Simulation summary

With PBEsol, we obtain for VCo2Zn (No. 123) (+4.5% shear, axes [110] and [001]) a density of states within about 0.2 eV of the Fermi level of 1.197 states/eV per atom, a mean Fermi velocity of 1.642 10⁵ m/s, an energy relative to the unstrained cell of 6.328 meV/atom and a shear stress of 4.068 GPa.
Calculations on Ag3TeO4F (No. 215) with optPBE-vdW yield a density of states within about 0.2 eV of the Fermi level of 0.348 states/eV per atom.
Calculations on W2MoGeC4 (No. 156) ((11-20)-plane biaxial strain: -0.5%) with HSE06 yield a density of states within about 0.2 eV of the Fermi level of 0.330 states/eV per atom, an energy relative to the unstrained cell of 0.414 meV/atom and a mean in-plane stress, positive in tension of -1.498 GPa.
With WC, we obtain for ScRuCo2C (P4/mmm) a density of states within about 0.2 eV of the Fermi level of 0.419 states/eV per atom, a spin polarisation near the Fermi level of -42.52 % and a largest spin moment on one atom of 0.529 μB.
Calculations on Mg3Ti3In2 (No. 38) with BEEF-vdW yield a density of states within about 0.2 eV of the Fermi level of 0.773 states/eV per atom.
Calculations on Mo2W5 (No. 166) with HSE06 yield a density of states within about 0.2 eV of the Fermi level of 0.341 states/eV per atom.
Calculations on IrB4 (No. 166) (keeping the NiB4 lattice) with HSE06 yield a density of states within about 0.2 eV of the Fermi level of 0.273 states/eV per atom.
Calculations on La2PSe (No. 123) with PBEsol yield a density of states within about 0.2 eV of the Fermi level of 0.384 states/eV per atom, a mean Fermi velocity of 6.627 10⁵ m/s, a shear modulus (Hill average) of 44.06 GPa, a Young's modulus (Hill average) of 111.7 GPa, an elastic constant C11 of 134.6 GPa and an elastic constant C12 of 80.91 GPa.
With r2SCAN, we obtain for Ru3Cu2Al5 (No. 10) (remark: doubtful) a density of states within about 0.2 eV of the Fermi level of 0.268 states/eV per atom.
With r2SCAN, we obtain for TiMoNi (I4mm) a density of states within about 0.2 eV of the Fermi level of 0.934 states/eV per atom, a mean Fermi velocity of 2.719 10⁵ m/s, a Drude plasma energy (mean over directions) of 4.106 eV, a Drude plasma energy (in the basal plane) of 4.121 eV, a Drude plasma energy (along c) of 4.074 eV and a resistivity times mean free path, ρλ (mean over directions) of 11.73 10⁻¹⁶ Ω m².
With HISS, we obtain for HfTiBS (No. 160) a density of states within about 0.2 eV of the Fermi level of 0.325 states/eV per atom and a mean Fermi velocity of 5.160 10⁵ m/s.
With r2SCAN+rVV10, we obtain for Mg2ZrTi (No. 99) a density of states within about 0.2 eV of the Fermi level of 0.573 states/eV per atom and a mean Fermi velocity of 3.592 10⁵ m/s.
Calculations on CrRh4 (No. 87) ([100] axis strained uniaxially by +1%) with WC yield a density of states within about 0.2 eV of the Fermi level of 1.127 states/eV per atom, a spin polarisation near the Fermi level of 16.64 % and a largest spin moment on one atom of 1.864 μB.
With HSEsol, we obtain for LaPd2Pt2Ag (No. 44) a density of states within about 0.2 eV of the Fermi level of 0.568 states/eV per atom.
With rev-vdW-DF2, we obtain for Ti2MoC (C2/m) (on the lattice of Ti2NbC) a density of states within about 0.2 eV of the Fermi level of 0.979 states/eV per atom and a mean Fermi velocity of 2.812 10⁵ m/s.
With rev-vdW-DF2, we obtain for TiNbZn2 (P4/mmm) a density of states within about 0.2 eV of the Fermi level of 0.702 states/eV per atom and a mean Fermi velocity of 3.768 10⁵ m/s.
With HSE03+SOC, we obtain for TiRu3B (No. 221) a density of states within about 0.2 eV of the Fermi level of 0.307 states/eV per atom.
Calculations on TiZr2Si2 (No. 127) with r2SCAN yield a density of states within about 0.2 eV of the Fermi level of 0.919 states/eV per atom.
With MS-B86bl, we obtain for Ti2Ag (I4/mmm) a density of states within about 0.2 eV of the Fermi level of 0.526 states/eV per atom and a mean Fermi velocity of 3.856 10⁵ m/s.
Calculations on HfZrCSb (P-6m2) with r2SCAN+D3(BJ)-ATM+SOC yield a density of states within about 0.2 eV of the Fermi level of 0.455 states/eV per atom.
With HSEsol, we obtain for Rh2ZnGe (No. 225) a density of states within about 0.2 eV of the Fermi level of 0.278 states/eV per atom and a mean Fermi velocity of 6.056 10⁵ m/s.
Calculations on NbWRuC3 (No. 38) with HISS yield a density of states within about 0.2 eV of the Fermi level of 0.166 states/eV per atom.
Calculations on Sc2Ni2Te (No. 187) with LDA+U+SOC yield a density of states within about 0.2 eV of the Fermi level of 1.268 states/eV per atom.
Calculations on Mo2RhPt (No. 123) with LDA yield a density of states within about 0.2 eV of the Fermi level of 0.742 states/eV per atom and a mean Fermi velocity of 4.588 10⁵ m/s.